First-principles data

GGA-PBEsol run on tetragonal CsSrTeF (P4/nmm, tetragonal) finished: volume = 30 Å³/atom
r2SCAN+D4 run on In3N2P (Imm2) finished: volume = 18 Å³/atom
EAM (force field) run on AgPtCuAl5 (Cmcm) finished: volume = 16 Å³/atom
r²SCAN run on Zn2Sn2As2PSb (P1) finished: volume = 26 Å³/atom
MACE-MPA-0 (machine-learned potential) run on hexagonal Cu-In-Ga-Sn compound Cu₁₂InGaSn₂ (P6̄m2, hexagonal) finished: volume = 14 Å³/atom
r²SCAN run on tetragonal CoAlGe (cobalt aluminum germanide) (P4/nmm, tetragonal) finished: volume = 15 Å³/atom
r2SCAN+D3(BJ) run on monoclinic ZrSnSe₄ (zirconium tin selenide) (P2₁/m, monoclinic) finished: volume = 26 Å³/atom
r²SCAN run on Sc4Rh2CuZn (R-3m) finished: volume = 17 Å³/atom